HSE06 gives monoclinic O13 P2 Pb8 (space group C2/m) a calculated band gap of 3.01 eV.

r2SCAN+U gives rhombohedral Co1 Ga1 La2 O6 (space group R-3) a valence-band separation Ev1 − Ev2 of 0.08 eV.